First-principles data

Compound & Case & Functional & Remark & Result \\
\hline
amorphous Ta$_{2}$O$_{5}$ with 4.7 OH per square nanometre, following O-H* + MoOCl$_{4}$ → O-MoOCl$_{3}$* + HCl & reaction MoOCl3* + H2 → MoHCl3(OH)*, lateral cell area 1.27 nm², under 10 Pa of gas & transition-state theory on HSE06-D3(BJ)//r2SCAN+rVV10 & not checked against measurements; one patch of a glass that a learned potential made; the precursor's own reaction is doubtful; the product can fall back, so it assumes a further step that takes 1 s; the slab has a lower form; with estimated vibrations & log10 of the net turnover frequency in s⁻¹ at 150 °C, neglecting competing reactions -21.3; log10 of the net turnover frequency in s⁻¹ at 250 °C, neglecting competing reactions -16.8; log10 of the net turnover frequency in s⁻¹ at 350 °C, neglecting competing reactions -15.4; log10 of the net turnover frequency in s⁻¹ at 450 °C, neglecting competing reactions -14.9 \\
clean Cu(111) & reaction Ir(MeCp)(chd) → Ir(chd)* + MeCp* (Ir(MeCp)(chd) = (1,3-cyclohexadiene)(methylcyclopentadienyl)iridium), lateral cell area 0.88 nm², under 10 Pa of gas & transition-state theory on r2SCAN+rVV10 & this method missed its lab check on sticking probabilities; the product can fall back, so it assumes a further step that takes 1 s & log10 of the net turnover frequency in s⁻¹ at 150 °C, neglecting competing reactions -0.3; log10 of the net turnover frequency in s⁻¹ at 250 °C, neglecting competing reactions -0.4; log10 of the net turnover frequency in s⁻¹ at 350 °C, neglecting competing reactions -0.8; log10 of the net turnover frequency in s⁻¹ at 450 °C, neglecting competing reactions -2.3 \\
hydroxylated m-ZrO$_{2}$(-111), bridging OH coverage 4.5 nm⁻² & reaction [C4H10O3P]H* + Ru(EtCp)2 → [C4H10O3P]Ru(EtCp)* + EtCpH (Ru(EtCp)2 = bis(ethylcyclopentadienyl)ruthenium) at a full inhibitor layer of butylphosphonic acid (bound by BuPO3H2 + OH* → PC4H10O3* + H2O; 4.5 per nm²), lateral cell area 1.33 nm², under 10 Pa of gas & transition-state theory on HSE06-D3(BJ)//r2SCAN+rVV10 & not checked against measurements; the reference layer relaxed to a lower form; with estimated vibrations & log10[k$_{des}$(product) (s⁻¹)] at 250 °C 11.1 \\
bare Ru(0001) & reaction CoCp2 → C10H9Co* + H* (by C-H scission; CoCp2 = bis(cyclopentadienyl)cobalt) at a full inhibitor layer of acetic acid (bound by AcOH → C2H3O2* + ½ H2; 7.6 per nm²), less one molecule per cell,, 1.57 nm² cell, gas at 10 Pa & transition-state theory on optB88-vdW//r2SCAN+rVV10 & not checked against measurements; with estimated vibrations & k$_{B}$ T² d ln k/dT for the reaction from the adsorbed state at 250 °C 2.06 eV; base-10 logarithm of the unimolecular rate constant from the adsorbed state in s⁻¹ at 250 °C -8.1; log10 k$_{r}$ (reverse reaction, k$_{r}$ in s⁻¹) at 250 °C 13.0; lg of the reactive collision probability at the surface at 250 °C -20.6 \\
OH-terminated amorphous SiO$_{2}$ (4.1 OH nm⁻²) & reaction O-H* + MoO2Cl2 → O-MoO2Cl* + HCl at a full inhibitor layer of phenylphosphonic acid (bound by PhPO3H2 + OH* → PC6H6O3* + H2O; 3.4 per nm²), less one molecule per cell,, lateral cell area 1.45 nm², under 10 Pa of gas & transition-state theory on rev-vdW-DF2//r2SCAN+rVV10 & not checked against measurements; one patch of a glass that a learned potential made; the slab has a lower form; with estimated vibrations & base-10 logarithm of the unimolecular rate constant from the adsorbed state in s⁻¹ at 400 °C 2.3 \\
amorphous WO3 with 4.1 OH per nm² (a model of tungsten's native oxide), carrying the product of O-H* + Ru(dmbd)(CO)3 → O-Ru(CO)3(dmbd·H)* & reaction Ru(CO)3(dmbd·H)* + H2 → RuH(CO)3* + dmbd·H2, lateral cell area: 1.46 nm² & r2SCAN+rVV10 & one patch of a glass that a learned potential made & d$_{TS}$(H–C) of the bond formed in the reaction 1.55 Å; d$_{TS}$(Ru–H) of the bond formed in the reaction 1.69 Å; interatomic H–H distance at the TS for a bond that breaks 1.05 Å; Ru–C separation at the saddle point for the bond that breaks 2.34 Å; lower bound on ν$_{imag}$ of the transition state 962 1/cm; zero-point energy correction to the transition-state energy relative to the separated reactants 0.09 eV \\
O-covered TiN(111) (1 ML O in the sites the next N layer would occupy), 1/3 of the O carrying H & reaction O-H* + HfCl4 → O-HfCl3* + HCl at a full inhibitor layer of 3-hexyne (bound by hexyne + H* → C6H11*; 3.1 per nm²), less one molecule per cell,, lateral cell area: 1.62 nm² & r2SCAN+rVV10 & - & length of the reacting H–Cl bond in the transition-state structure 1.36 Å; length of the reacting Hf–O bond in the transition-state structure 2.23 Å; length of the reacting O–H bond in the transition-state structure 1.62 Å; length of the reacting Hf–Cl bond in the transition-state structure 2.76 Å \\
OH-terminated amorphous HfO$_{2}$ (6.7 OH nm⁻²) & reaction O-H* + Hf(NMe2)4 → O-Hf(NMe2)3* + HNMe2 (Hf(NMe2)4 = tetrakis(dimethylamido)hafnium) at a full inhibitor layer of p-toluidine (bound by toluidine + OH* → C7H8N* + H2O; 4.2 per nm²), less one molecule per cell,, lateral cell area 1.19 nm², under 10 Pa of gas & transition-state theory on ωB97M-V//r2SCAN+rVV10 & not checked against measurements; from a constrained structure, not a true saddle; one patch of a glass that a learned potential made; with estimated vibrations & log10 of the net turnover frequency in s⁻¹ at 150 °C, neglecting competing reactions -25.4; log10 of the net turnover frequency in s⁻¹ at 250 °C, neglecting competing reactions -21.6; log10 of the net turnover frequency in s⁻¹ at 350 °C, neglecting competing reactions -18.9 \\
bare W(110) & reaction Hf(MeCp)2Me2 → C14H19Hf* + H* (by C-H scission; Hf(MeCp)2Me2 = dimethylbis(methylcyclopentadienyl)hafnium) at a full inhibitor layer of aniline (bound by aniline → C6H6N* + ½ H2; 2.7 per nm²), 1.48 nm² cell, gas at 10 Pa & transition-state theory on r2SCAN+rVV10 & not checked against measurements; assumes that the H is carried off; with estimated vibrations & log10 of the net turnover frequency in s⁻¹ at 150 °C, neglecting competing reactions -5.0; log10 of the net turnover frequency in s⁻¹ at 250 °C, neglecting competing reactions -4.7; log10 of the net turnover frequency in s⁻¹ at 350 °C, neglecting competing reactions -4.4 \\
bare Mo(110) & MoO2Cl2 adsorbed on a full inhibitor layer of phenylphosphonic acid (bound by PhPO3H2 → PC6H6O3* + ½ H2; 2.0 per nm²), 1.54 nm² cell & r2SCAN+rVV10 & not checked against measurements & energy of molecular adsorption, with negative values meaning bound -2.62 eV \\
W-terminated WC(0001), bare & reaction Ru(tmm)(CO)3 → Ru(tmm)(CO)2* + CO* (Ru(tmm)(CO)3 = tricarbonyl(trimethylenemethane)ruthenium) at a full inhibitor layer of aniline (bound by aniline → C6H6N* + ½ H2; 3.4 per nm²), less one molecule per cell,, lateral cell area 0.88 nm², under 10 Pa of gas & transition-state theory on rev-vdW-DF2//r2SCAN+rVV10 & not checked against measurements; a higher saddle may lie on the way; a spectator ligand has slipped on or left its metal; the layer has a lower form; with estimated vibrations & base-10 logarithm of the unimolecular rate constant from the adsorbed state in s⁻¹ at 250 °C 7.2 \\
wurtzite CoO(0001) with 5.7 bridging OH per nm² (a model of cobalt's native oxide) & reaction MoCl5 → MoCl4* + Cl* at a full inhibitor layer of butylphosphonic acid (bound by BuPO3H2 → PC4H10O3* + H*; 2.8 per nm²), 1.40 nm² cell & r2SCAN+rVV10 & not checked against measurements; from a constrained structure, not a true saddle & E$_{TS}$ − E(separated reactants) -0.89 eV; reaction barrier from the adsorbed state 1.06 eV; inhibitor-induced shift in transition-state energy (inhibited minus uninhibited surface, each at its best site) 3.20 eV \\